| Crystal | Space group | Functional | Result |
|---|---|---|---|
| LiInThCl6 | P-31c, trigonal | r2SCAN+rVV10 | mean Bader basin volume V_Bader of Li 3.7 Å^3; mean Bader basin volume V_Bader of In 31.0 Å^3; mean Bader basin volume V_Bader of Th 20.2 Å^3; mean Bader basin volume V_Bader of Cl 34.8 Å^3 |
| Na2Ge2Se5 | Pna21 | r2SCAN+rVV10 | mean Bader basin volume V_Bader of Na 10.3 Å^3; mean Bader basin volume V_Bader of Ge 15.6 Å^3; mean Bader basin volume V_Bader of Se 37.0 Å^3 |